First-principles data

Formula  Case  Functional  Remark  Result
(2×1)-reconstructed Si₀.₅Ge₀.₅(100) with each dimer atom capped by one H  reaction Ge-H* + SiH2Cl2 → Ge-SiH2Cl* + HCl, 1.22 nm² cell  r2SCAN+rVV10  one random arrangement of the alloy  bond distance of the new Si-Ge bond in the final state 2.37 Å
clean Si₀.₇₅Ge₀.₂₅(001)-(2×1) strained to Si (−1.0%)  reaction SiH2Cl2(g) → SiHCl2* + H* (dissociative adsorption; SiHCl2 goes to the Ge atom and H to the Si atom) at the two atoms of one dimer (bare Si and bare Ge), 2.36 nm² cell  r2SCAN+rVV10  one random arrangement of the alloy  product-state bond length of the newly formed Si–Ge bond 2.37 Å; product-state bond length of the newly formed H–Si bond 1.49 Å
otherwise hydrogen-terminated Ge(110) surface  reaction SiH3Cl(g) → SiH2Cl* + H* (dissociative adsorption) at two bonded surface atoms (bare Ge and bare Ge), 1.36 nm² cell  r2SCAN+rVV10  -  product-state bond length of the newly formed Si–Ge bond 2.39 Å; product-state bond length of the newly formed H–Ge bond 1.54 Å